Calculated properties

crystal  symmetry  system  measured  method  remark  result
Cu6In2N  Fm-3m  -  -  LDA  doubtful  DOS within ~0.2 eV of E_F 0.467 states/eV per atom
LaPt2Al2  P4/mmm  in the unit cell of LaPt2Zn2  -  HISS  -  DOS within ~0.2 eV of E_F 0.490 states/eV per atom
TaAu  P4/nmm  -  -  LDA  -  DOS within ~0.2 eV of E_F 0.976 states/eV per atom; average Fermi velocity 2.989 10⁵ m/s
CaBi  P63/mmc  ε_biax = +0.8% in the (0001) plane  -  r2SCAN+SOC  -  DOS within ~0.2 eV of E_F 0.319 states/eV per atom; average Fermi velocity 7.617 10⁵ m/s; direction-averaged in-plane stress σ_ip (positive for tension) 0.626 GPa
YZnP  P-6m2  -  -  HISS  -  DOS within ~0.2 eV of E_F 0.088 states/eV per atom; Voigt–Reuss–Hill shear modulus 57.88 GPa; E_VRH 144.6 GPa; elastic constant C11 174.0 GPa; elastic constant C12 71.52 GPa; elastic constant C13 64.23 GPa
Sr6AlFeO2  Fm-3m  -1.5% uniaxial strain along [111]  -  BEEF-vdW  -  DOS within ~0.2 eV of E_F 0.990 states/eV per atom; spin polarization around the Fermi energy -87.68 %; max. atomic spin moment m_s 2.809 Bohr magnetons
Ta2WRu  Fm-3m  -  -  rSCAN  doubtful: the average over energy may be far from the value at the Fermi level itself, and can even change the other way  DOS within ~0.2 eV of E_F 0.292 states/eV per atom
PtRuNi2Si2  P4mm  -  -  PBEsol  -  DOS within ~0.2 eV of E_F 0.704 states/eV per atom; Voigt–Reuss–Hill shear modulus 66.17 GPa; E_VRH 182.1 GPa; elastic constant C11 274.8 GPa; elastic constant C12 238.9 GPa; elastic constant C13 196.6 GPa
LuSc3In4  I4/mmm  -  -  LDA  -  DOS within ~0.2 eV of E_F 0.933 states/eV per atom
Sb2B3P4As  R3m  -  -  r2SCAN+D3(BJ)  -  DOS within ~0.2 eV of E_F 0.258 states/eV per atom
AgRhPdZn  F-43m  -  -  OFR2  -  DOS within ~0.2 eV of E_F 0.921 states/eV per atom; average Fermi velocity 2.554 10⁵ m/s
W2Ta  Cmcm  -  -  optB88-vdW  -  DOS within ~0.2 eV of E_F 0.409 states/eV per atom
NbRh  P2/m  at a pressure of 3 GPa  -  PBEsol  -  DOS within ~0.2 eV of E_F 0.979 states/eV per atom
ordered BaZn0.5Cd1.5Ge2  C222  in the unit cell of Ba2MgCd3Ge4  -  HSE06  doubtful  DOS within ~0.2 eV of E_F 0.243 states/eV per atom
TiTa2C3  Immm  -  -  MS2  -  DOS within ~0.2 eV of E_F 0.292 states/eV per atom
VRu2  Immm  +1.6% biaxial strain in (100), no Poisson relaxation  -  r²SCAN  -  DOS within ~0.2 eV of E_F 1.329 states/eV per atom; average Fermi velocity 3.297 10⁵ m/s; ΔE vs. the undeformed cell 13.28 meV/atom; direction-averaged in-plane stress σ_ip (positive for tension) 9.534 GPa
tau-MnAl  P4/mmm  +0.5% uniaxial strain along [100]  unstrained MnAl (τ, P4/mmm): ordered moment = 1.94 μB (for Mn)  r2SCAN+SOC  -  DOS within ~0.2 eV of E_F 0.516 states/eV per atom; max. atomic spin moment m_s 2.836 Bohr magnetons; maximum absolute local orbital moment 0.013 Bohr magnetons
B2 NiMn  Pm-3m  +4.5% strain along the [001] axis, no transverse cell relaxation  -  r2SCAN+SOC  -  DOS within ~0.2 eV of E_F 0.438 states/eV per atom; max. atomic spin moment m_s 3.884 Bohr magnetons; maximum absolute local orbital moment 0.049 Bohr magnetons
NiSnIn  Imma  -  -  HISS  -  DOS within ~0.2 eV of E_F 0.305 states/eV per atom
BaMgSiSn2  I-4m2  in the unit cell of BaMgGaSn2  -  TASK  -  DOS within ~0.2 eV of E_F 0.215 states/eV per atom
Hf2PdNi3Al2  P-4m2  -  -  LDA (VWN)  -  DOS within ~0.2 eV of E_F 0.679 states/eV per atom
BaLa  P-3m1  in the unit cell of BaSr  -  WC  -  DOS within ~0.2 eV of E_F 1.909 states/eV per atom
Ti2RhPtPb2  P-6m2  -  -  rev-vdW-DF2  -  DOS within ~0.2 eV of E_F 0.789 states/eV per atom
Ba3PtAu2Sb3  R32  -  -  r²SCAN  -  DOS within ~0.2 eV of E_F 0.208 states/eV per atom